DFT results

r2SCAN on r2SCAN+rVV10 geometries run on hydroxylated α-Al2O3(0001), with 15.3 bridging OH per nm², C atom (in C4H12N2Zr; bonded to 3 H and N; one of 4 alike) of the adsorbed product of the step O-H* + O-Zr(NMe2)3* → (O)2Zr(NMe2)2* + HNMe2 (earlier: Zr(NMe2)4 binds at O-H and loses NMe2 as HNMe2), coverage 0.73 per nm² (remark: the product may have lower forms) finished: Q_Bader of C (ground state) = 0.36 e, net Bader charge of the core-ionized carbon atom, core-hole charge included = -0.75 e, ΔN_Bader of the adsorbate (core-hole state minus ground state, overestimates charge transfer) = 0.14, max–min spread in initial-state C 1s chemical shifts among like atoms = 0.29 eV
RPBE run on LiRhGa₂ [Fm3̄m] (remark: not checked against measurements) finished: Sharvin conductance per unit area through the (001) plane = 0.948 ×10¹⁵ S/m², Sharvin conductance per unit area through the (110) plane = 0.901 ×10¹⁵ S/m², Sharvin conductance per unit area through the (111) plane = 0.931 ×10¹⁵ S/m², ballistic conductance per area, mean over all planes = 0.925 ×10¹⁵ S/m²
r2SCAN+rVV10 run on vitreous MgSiO₃, reaction Si-O + HF → Si-F + H-O of one molecule with one Si-O bond, at one 1.59 Å bond picked for a low transition state, with the attacked Si bonded to 4 O, and the leaving O to 1 Si and 2 Mg at angles of 90° and 135° to the bond (remark: this method missed its lab check on reaction energies; a learned potential made the glass; other bonds change too; the search is unsure in glasses with a metal; the attacked bond doesn't fully break; counted from a lower form of the glass) finished: reaction Gibbs energy at 25 °C and 1 bar partial pressure of each gas = 0.11 eV, reaction Gibbs energy at 400 °C and 1 bar partial pressure of each gas = 0.70 eV, reaction Gibbs energy at 900 °C and 1 bar partial pressure of each gas = 1.47 eV
RPBE//r2SCAN+rVV10 run on NiAl(110) surface carrying 1.1 Br atoms per nm² on its terrace, etch step *AlBr + *Br → AlBr2(g) (the Al is an adatom, and takes Br from the terrace), 0.92 nm² cell (remark: not checked against measurements; a higher saddle may lie on the way; the open-shell product is less sure) finished: Ea,overall (largest rise from any state to a later one, incl. desorption) = 2.22 eV
r2SCAN run on ferroelectric LiNbO₃ [R3c], Sb replacing Nb (remark: this charge state isn't settled) finished: nearest-neighbour distance dNN of Sb (neighbour: O), charge 0 = 1.94 Å, antimony displacement from the lattice site in the 0 charge state = 0.09 Å, nearest-neighbour distance dNN of Sb (neighbour: O), charge -2 = 2.11 Å, antimony displacement from the lattice site in the -2 charge state = 0.01 Å
r2SCAN run on wurtzite-type Al₀.₇₅Sc₀.₂₅N with zinc substituted on 8.33% and silicon on 8.33% of the cation sites, stress-free, one quasi-random Al28Sc12Si4Zn4N48 cell, uniform polarization reversal through the layered hexagonal structure (remark: not checked against measurements) finished: energy barrier for polarization reversal = 164.9 meV per formula unit, energy of the switched state referenced to the as-built state, dopants staying on the same sites = 9.6 meV per formula unit, spontaneous polarisation along c, taken as half the switched charge = 117.8 μC cm⁻²
PBEsol on r2SCAN+rVV10 geometries run on a free-standing (101) film of 8 cation layers cut from polar orthorhombic (Pca21) Hf0.5Zr0.5O2, polar axis c, Hf and Zr in alternate planes, at -3% biaxial strain, with 1 × (OH⁻ added on the positive face and H⁺ added on the negative face) per 35 Å² cell (remark: not checked against measurements; rough, as the bare film leaves this phase) finished: total-energy change per pair of compensating surface charges, relative to the bare film, with H₂O consumed (negative if favored) = -2.928 eV
PBEsol on HSE06 geometries run on bixbyite In₂O₃, F-N pair (F_O–N_O), charge +1, spin 1/2, about C1 symmetry, nucleus: In with 5 O at 2.09 to 2.21 Å and 1 N at 2.54 Å, 2.54 Å from the atom with the most spin (remark: the sign means little, as η is near 1) finished: indium-115 quadrupole coupling constant eQV_zz/h = -112 MHz
RPBE//rev-vdW-DF2 run on AlHI₂ on Al-terminated Al₃Ti(110) (remark: the same calculation in rev-vdW-DF2 missed its lab check) finished: ΔE_ads (negative for stable adsorption) = -1.52 eV, formation energy relative to Al(s), HI(g) and H₂(g) = -2.96 eV
ωB97M-V//r2SCAN+rVV10 run on (110) face of rutile TiO₂ without adsorbates, etch step *Ti + *OH + HBr(g) → *Ti-Br + H2O(g) (HBr turning OH into H2O; once the site has reacted with 1 HBr), 1.15 nm² cell (remark: not checked against measurements; a better way to the gas may need less; no saddle was found; sensitive to the slab's thickness) finished: Ea,overall (largest rise from any state to a later one, incl. desorption) = 1.99 eV
harmonic transition-state theory on RPBE//rev-vdW-DF2 run on reaction Ru(dmbd)(CO)3* + O* → Ru(CO)3* + CH3C(CH2)C(CH2)(CH3)O* on Ru(0001) precovered with 7.5 O per nm², 1.59 nm² cell, dmbd: 2,3-dimethylbutadiene (remark: an adsorbed state may be short-lived; the barrier may be too high, as the path starts above the reactants' lowest state; only an estimate, as no saddle converged; may be too fast, as any rise to the separated fragments isn't counted) finished: log10 of the forward rate constant in site⁻¹ s⁻¹ at 200 °C and unit coverages = -14.2, log10 of the forward rate constant in site⁻¹ s⁻¹ at 300 °C and unit coverages = -9.4, log10 of the forward rate constant in site⁻¹ s⁻¹ at 400 °C and unit coverages = -6.0
HSE06-D3(BJ)//r2SCAN+rVV10 run on a-HfO₂ with a surface OH coverage of 6.7 per nm², reaction O-H* + HfCp2Cl2 → O-Hf(C5H5)Cl2* + CpH (HfCp2Cl2 = dichlorobis(cyclopentadienyl)hafnium) at a full inhibitor layer of bis(dimethylamino)dimethylsilane (bound by SiMe2(NMe2)2 + H* → SiC4H12N* + C2H7N; 1.7 per nm²), 1.19 nm² cell (remark: not checked against measurements; includes a rearrangement of the surface; one patch of a glass that a learned potential made) finished: final-state energy with products adsorbed, relative to reactants at infinite separation = -0.62 eV, reaction energy including product desorption, relative to the separated reactants = -0.05 eV
ωB97M-V//ωB97X-D3(BJ) run on gaseous Ni(CO)3(py), name: tricarbonyl(pyridine)nickel finished: C 2p contribution to the orbital occupied by the extra electron at the optimized anion geometry = 69 %, N 2p contribution to the orbital occupied by the extra electron at the optimized anion geometry = 26 %, root-mean-square radius of the excess electron's orbital at the optimized anion geometry = 2.1 Å
PBEsol (partly with r2SCAN force constants) + T-matrix and Boltzmann transport run on cubic diamond (C), Cd at a substitutional site, charge +1, 3 unpaired electrons, no free-carrier scattering, 1e20 defects/cm³ (remark: the same calculation in r2SCAN missed its lab check on dopants that give free carriers; leaves out scattering by the defect's spin or reorientation; from a small supercell, whose images affect the defect strongly) finished: mean phonon-defect scattering rate τ⁻¹ at a frequency of 4 THz = 22 ns⁻¹, mean phonon-defect scattering rate τ⁻¹ at a frequency of 6 THz = 290 ns⁻¹, mean phonon-defect scattering rate τ⁻¹ at a frequency of 8 THz = 45 ns⁻¹, mean phonon-defect scattering rate τ⁻¹ at a frequency of 12 THz = 52 ns⁻¹, mean phonon-defect scattering rate τ⁻¹ at a frequency of 16 THz = 120 ns⁻¹, mean phonon-defect scattering rate τ⁻¹ at a frequency of 24 THz = 120 ns⁻¹
rev-vdW-DF2 run on stepped Rh(211) with one top-plane Rh atom replaced by Sb (remark: this method missed its lab check on pure metals) finished: substitutional impurity formation energy (μ_Sb set by gaseous SbH₃ minus 3/2 H₂, μ_Rh by bulk solid Rh) = -4.15 eV, impurity segregation energy, E(this site) − E(same site type 4.5 Å deep) = -2.56 eV
transition-state theory on ωB97M-V//r2SCAN+rVV10 run on a-SiO₂ with a surface OH coverage of 4.1 per nm², reaction [CHO2]* + Mo(CO)6 → [CHO2]Mo(CO)5* + CO at a full inhibitor layer of HCOOH (bound by HCOOH + OH* → CHO2* + H2O; 4.1 per nm²), less one molecule per cell,, 1.45 nm² cell, gas at 10 Pa (remark: not checked against measurements; from a constrained structure, not a true saddle; one patch of a glass that a learned potential made; the slab has a lower form; with estimated vibrations) finished: log₁₀ of the net reaction rate per surface site (s⁻¹) at 150 °C, side reactions ignored = -7.9, log₁₀ of the net reaction rate per surface site (s⁻¹) at 250 °C, side reactions ignored = -6.4, log₁₀ of the net reaction rate per surface site (s⁻¹) at 350 °C, side reactions ignored = -5.2
LAK with a full core hole on r2SCAN geometries run on amorphous ternary oxide containing indium and zinc in a mole ratio of 1 to 1, O atom (neighbours In at 2.05 Å (which has 5 O), In at 2.05 Å (5 O), In at 2.08 Å (6 O)), defect-free, quenched sample 2, 1 eV broadening, energy scale calibrated to ZnO's measured peak (remark: such values missed their lab check; a learned potential made the glass) finished: X-ray absorption onset E_onset at the O K edge (0.25 Mb criterion) = 531.64 eV, O K-edge XAS centroid (528–548 eV) = 538.45 eV, location of the 1st of 3 maxima in the O K-edge absorption cross-section = 534.9 eV, O K-edge NEXAFS peak energy (2nd peak out of 3) = 538.6 eV, energy of the 3rd of 3 peaks in the O K-edge XAS spectrum = 545.4 eV
ωB97M-V/C-PCM//B3LYP-D4 run on the aqueous cleavage of the Si-O bond of SiF3-OSi(OH)3 (a cluster model of SiO2) by HF2⁻, 3 further explicit waters, etchant at 1 mol/L, associative path (remark: this method missed its lab check) finished: ΔG(TS4) vs. separated reactants (Si–O cleavage, 25 °C) = -26.3 kJ mol⁻¹, ΔG(separated reactants → product complex) at 25 °C = -48.6 kJ mol⁻¹
transition-state theory on r2SCAN+rVV10 run on a-Ta₂O₅ with a surface OH coverage of 4.7 per nm², reaction O-H* + Ru(EtCp)(NC4H4) → O-Ru(EtCp)* + pyrrole (Ru(EtCp)(NC4H4) = (ethylcyclopentadienyl)(pyrrolyl)ruthenium), 1.27 nm² cell, gas at 10 Pa (remark: this method missed its lab check on sticking probabilities; a lower path may exist; one patch of a glass that a learned potential made; the slab has a lower form) finished: Arrhenius activation energy of the reaction from the adsorbed state at 250 °C = 1.23 eV, base-10 logarithm of the Arrhenius A factor for reaction from the adsorbed precursor state in s⁻¹ at 250 °C = 13.0, log10 of the rate constant from the adsorbed state in s⁻¹ at 250 °C = 1.2, log10(k_−1/s⁻¹) for the reverse step at 250 °C = 9.5, log10 of the reactive sticking probability at 250 °C = -1.0
r2SCAN run on Cl substituting for Ru at the Σ5 (210)[001] symmetric tilt grain boundary in CsCl-type RuAl, 0.84 solute atoms per nm² finished: nearest-neighbour Cl–Ru spacing (minimum) = 2.32 Å, nearest-neighbour Cl–Al spacing (minimum) = 2.65 Å, solute-induced expansion normal to the boundary (relative to the clean boundary) = -0.01 Å
r2SCAN run on RhSi [P2₁3], freestanding 1.15-nm-diameter nanowire oriented along the [100] direction, 38 atoms per repeat, as Rh19Si19 (remark: this method missed its lab check on elements' work functions) finished: WF = 4.74 eV
rev-vdW-DF2 on r2SCAN+rVV10 geometries run on hydrogenated amorphous silicon nitride (SiN:H) with 20% H (modelled as Si44N62H26), reaction Si-N + H2S → Si-SH + H-N of one molecule with one Si-N bond, at one 1.77 Å bond picked as typical, with the attacked Si bonded to 1 H and 3 N, and the leaving N to 3 Si at angles of 106° and 126° to the bond (remark: not checked against measurements; the glass is a bond-switching model) finished: pre-reactive complex energy relative to the separated reactants (free molecule and empty glass) = 1.27 eV
HSE06 run on zinc-blende GaP [F4̄3m], O replacing P, charge 0, spin 1/2, about C3v symmetry, nucleus: O with 3 Ga at 2.00 Å, part of the defect, 2.9 Å from the atom with the most spin finished: isotropic part of the ¹⁷O hyperfine tensor = -183 MHz, ¹⁷O anisotropic hfi parameter (A∥ − a)/2 = -6.97 MHz, ¹⁷O quadrupole coupling constant = 6.73 MHz, EFG asymmetry parameter η = 0.00, local spin population from Voronoi analysis = 0.099 electrons, net s-electron spin within the atom's projector augmented-wave sphere = 0.020 electrons
r2SCAN+rVV10 run on clean Si(001) 2×1, reaction Pb (adatom) + Si (top layer) → Pb (top layer) + Si (adatom) (an adatom's exchange into the top layer), 2.36 nm² cell finished: ZPE correction to the reaction energy = 0.00 eV